Ga7NAs6 in R3m was studied in r²SCAN+SOC (remark: doubtful: it includes the strain energy of another functional's geometry), where its enthalpy of formation equals -0.33 eV atom⁻¹.
Within HSE06 hybrid DFT, calcium tetrafluoroberyllate (CaBeF₄) in No. 88 is found to have an atomic volume of 11.0 A^3/atom.